First-principles data

We ran r²SCAN+rVV10 on the etch step (*O)Si(CH3)3 + HF(g) + HF(g) → *OH + HF(g) + SiF(CH3)3(g) (HF breaking the last Si-O back bond, with a second HF as the proton's relay) on α-cristobalite SiO2(101) surface with 2.4 trimethylsiloxy groups/nm² and 2.4 OH/nm² (cell area 1.63 nm²) and found that its d(O–H) of the new bond in the product is 0.97 Å.